1. HfZrO4 in Pc, interstitial H, polar orthorhombic phase, Hf and Zr in alternate (001) planes, charge -1, atom: Hf with 1 H at 2.02 Å and 7 O at 2.07 to 2.40 Å, 2.0 Å from the defect: DFT (r2SCAN) ground-state q_Bader(Hf) 2.60 e, change in Hf Bader charge relative to the perfect crystal -0.06 e
2. amorphous HfO2 between TiN(001) electrodes, Hf atom (bonded to 5 O at 2.02 to 2.13 Å and 1 N at 2.19 Å; 2.3 Å into the amorphous HfO2 from the electrode's outer plane) in a stack: DFT (r2SCAN) (remark: one small model of the interface; the stack has a lower, rebuilt form) net atomic charge of Hf from Bader analysis of the ground state 2.63 e, number of electrons gained by the core-ionized atom in bands within ~1 eV of EF 0.49
3. baddeleyite-type HfO2, hydrogen-sulfur pair (H_i–S_O), charge -1, on the O site with 3 Hf at 2.04 to 2.14 Å: DFT (r2SCAN) QTAIM charge of a single Hf atom 1.8 Å away from the defect centre 2.46 e, QTAIM charge of a single Hf atom 2.0 Å away from the defect centre 2.56 e, QTAIM charge of a single O atom 2.3 Å away from the defect centre -1.34 e, QTAIM charge of a single O atom 2.6 Å away from the defect centre -1.29 e, QTAIM charge of a single Hf atom 2.8 Å away from the defect centre 2.54 e, QTAIM charge of a single O atom 2.9 Å away from the defect centre -1.28 e
4. Ru(0001)-(2×2) with 0.25 ML of O in hcp sites, Hf atom (bonded to 4 Br, and to O and 2 Ru of the surface) of intact adsorbed HfBr4, coverage 0.99 per nm²: r²SCAN on r²SCAN+rVV10 geometries (remark: partly dissociated, with a bond stretched by over 18%; a bond of the surface opens) Bader atomic charge q(Hf) in the electronic ground state 2.14 e, final-state partial charge on Hf from Bader analysis, including the charge of the core hole 1.89 e, gain in QTAIM electron population of the adsorbate due to the core hole (exaggerates the charge transfer) 1.06
5. OH-terminated α-cristobalite SiO2(101) bearing 4.9 single Si–OH groups per square nanometer, Hf atom (bonded to 4 O, and to O of the surface) of intact adsorbed Hf(OEt)4, coverage 0.61 per nm²: r²SCAN on r²SCAN+rVV10 geometries (remark: at best metastable, as a reacted form is lower) Bader atomic charge q(Hf) in the electronic ground state 2.57 e, final-state partial charge on Hf from Bader analysis, including the charge of the core hole 2.71 e, gain in QTAIM electron population of the adsorbate due to the core hole (exaggerates the charge transfer) 0.11
6. amorphous HfO2 sandwiched between Ti3AlC(001) electrodes, Hf atom (bonded to 5 O at 2.01 to 2.27 Å and 1 Al at 3.02 Å; 2.6 Å into the amorphous HfO2 from the electrode's outer plane) in a stack: DFT (r2SCAN) (remark: one small model of the interface; the stack's own moments are left out) net atomic charge of Hf from Bader analysis of the ground state 2.38 e, number of electrons gained by the core-ionized atom in bands within ~1 eV of EF 0.67
7. hafnium interstitial in amorphous WN, relaxed from the largest voids, mean over sites: DFT (r2SCAN) (remark: a learned potential made the glass) net Bader charge on Hf at the saddle point of the lowest-barrier jump 2.12 e, volume enclosed by the zero-flux surfaces around Hf at the lowest-barrier hop's saddle point 11.8 Å^3, m_Hf at the transition state (TS) of the lowest-barrier hop 0.0 Bohr magnetons, shortest interatomic distance to Hf at the saddle point of the minimum-barrier jump 2.12 angstrom
8. (10-10)-oriented AlN whose outermost Al atoms each carry one OH and whose outermost N atoms each carry one H, Hf atom (in C6H18HfN3; bonded to 3 N, and to 2 O of the surface) of the adsorbed product of the step O-H* + Hf(NMe2)4 → O-Hf(NMe2)3* + HNMe2, coverage 1.08 per nm²: r²SCAN on r²SCAN+rVV10 geometries (remark: the surface is metastable, as it has a lower form; the product may have lower forms) Bader atomic charge q(Hf) in the electronic ground state 2.44 e, final-state partial charge on Hf from Bader analysis, including the charge of the core hole 2.48 e, gain in QTAIM electron population of the adsorbate due to the core hole (exaggerates the charge transfer) 0.24
9. metal-insulator-metal structure with W(110) electrodes and an amorphous HfO2 dielectric, Hf atom (bonded to 7 O at 2.06 to 2.34 Å; 5.5 Å into the amorphous HfO2 from the electrode's outer plane) in a stack: DFT (r2SCAN) (remark: one small model of the interface; the stack has a lower, rebuilt form) net atomic charge of Hf from Bader analysis of the ground state 2.72 e
10. OH-terminated 4H-SiC(0001) (one OH per surface Si atom), Hf atom (in C8H25HfN4; bonded to 4 N, and to O of the surface) of reacted Hf(NMe2)4 (turned into C8H25HfN4 (with H from the slab, on O)), coverage 1.02 per nm²: r²SCAN on r²SCAN+rVV10 geometries (remark: an idealized termination; other products may be lower) Bader atomic charge q(Hf) in the electronic ground state 2.44 e, final-state partial charge on Hf from Bader analysis, including the charge of the core hole 2.44 e, gain in QTAIM electron population of the adsorbate due to the core hole (exaggerates the charge transfer) 0.20
11. gaseous bis(cyclopentadienyl)dimethylhafnium (HfCp2Me2), Hf atom (bonded to 12 C), isolated molecule: r²SCAN on r²SCAN+rVV10 geometries Bader atomic charge q(Hf) in the electronic ground state 2.11 e, final-state partial charge on Hf from Bader analysis, including the charge of the core hole 1.99 e
12. metal-insulator-metal stack of amorphous HfO2 and amorphous SiO2 with TiN(001) electrodes (oxygen excess of 1.7 nm⁻²), Hf atom (bonded to 6 O at 1.91 to 2.41 Å; 5.3 Å into the amorphous HfO2 from the electrode's outer plane) in a stack: DFT (r2SCAN) (remark: one small model of the interface) net atomic charge of Hf from Bader analysis of the ground state 2.69 e
13. pristine molybdenum (110) substrate, Hf atom (bonded to 4 N, and to Mo of the surface) of intact adsorbed Hf(NMe2)4, coverage 0.89 per nm²: r²SCAN on r²SCAN+rVV10 geometries Bader atomic charge q(Hf) in the electronic ground state 2.12 e, final-state partial charge on Hf from Bader analysis, including the charge of the core hole 1.81 e, gain in QTAIM electron population of the adsorbate due to the core hole (exaggerates the charge transfer) 1.08
14. tetragonal HfSiO4 in I41/amd, fluorine replacing oxygen, charge +1, atom: Hf with 7 O at 2.03 to 2.29 Å and 1 F at 2.28 Å, 2.3 Å from the defect: DFT (r2SCAN) ground-state q_Bader(Hf) 2.73 e, change in Hf Bader charge relative to the perfect crystal -0.01 e
15. (0001) surface of β-Si3N4 with NH2 and NH coverages of 6.0 and 6.0 nm⁻², Hf atom (bonded to 4 O, and to N of the surface) of intact adsorbed Hf(OiPr)4, coverage 0.67 per nm²: r²SCAN on r²SCAN+rVV10 geometries Bader atomic charge q(Hf) in the electronic ground state 2.58 e, final-state partial charge on Hf from Bader analysis, including the charge of the core hole 2.71 e, gain in QTAIM electron population of the adsorbate due to the core hole (exaggerates the charge transfer) 0.14
16. bare Si(111), with adatoms and rest atoms (2×2), Hf atom (in Cl3Hf; bonded to 3 Cl, and to 2 Si of the surface) of reacted HfCl4 (split into Cl3Hf (on Si) and Cl (on Si)), coverage 0.65 per nm²: r²SCAN on r²SCAN+rVV10 geometries (remark: the real surface's full reconstruction is left out; other products may be lower) Bader atomic charge q(Hf) in the electronic ground state 2.09 e